Simulation summary

ordered Sn₀.₁₂₅Ge₀.₈₇₅ (space group P-43m, cubic) | DFT (LDA) | polycrystalline shear modulus in the Voigt-Reuss-Hill approximation 47.87 GPa | Young's modulus (Voigt–Reuss–Hill average) 116.0 GPa | C11 114.8 GPa | C12 42.96 GPa | C44 58.00 GPa | isotropic Poisson ratio (VRH) 0.211
rock salt aluminium arsenide | DFT-PBEsol | density of states N(E) averaged over approximately EF ± 0.2 eV 0.394 states/eV per atom | ⟨vF⟩ 7.507 10⁵ m/s
ordered Sn₀.₁₂₅Ge₀.₁₂₅Si₀.₇₅ (space group Amm2, orthorhombic), +1.6% strain along [010], no Poisson relaxation | LAK | computed direct band gap 0.814 eV
Zn₃InAlO₆ (space group R3m, rhombohedral), [11-20] axis strained uniaxially by +0.75% | SevenNet-0 (machine-learned potential) | cell volume per atom 12.0 Å^3/atom
SnGe3Se4 (space group Pm), -2% uniaxial strain along [100] | DFT (LDA) | cell volume per atom 22.6 Å^3/atom
In3GaSbP3 (space group R3m), -1% biaxial strain in the (0001) plane | PET-OMAD-S (machine-learned potential) | cell volume per atom 25.7 Å^3/atom
DyCo2SnGe (space group I4mm) | DFT-PBE | density 8.750 g cm⁻³ | mean NN distance 2.521 Å | unit-cell edge length a 4.077 Å | lattice parameter c 10.77 Å | average distance from the Dy site to its 12 nearest neighbors 3.173 Å
Ta₅P₆ (space group P6₃/mcm, hexagonal), [11-20] axis strained uniaxially by +2% | DFT-PBE | unit-cell edge length a 6.058 Å | lattice parameter c 11.70 Å | density 9.629 g cm⁻³ | mean NN distance 2.511 Å | d_min(Ta–first shell) 2.508 Å | first-shell Ta bond distance (max.) 2.603 Å